Compound  Space group  Case  Theory  Density of states within about 0.4 eV of the Fermi energy [states/eV per atom]
orthorhombic Y4Sb3Bi  Cmmm, No. 65  -  LDA  0.153
HfTiZr2O2  P1  -  r2SCAN  0.325
tetragonal NiIn5  I4/mcm, No. 140  -  LDA  0.361
monoclinic In5GaN5As  Cm, No. 8  (001) plane strained biaxially by +2%  HSE06  0.043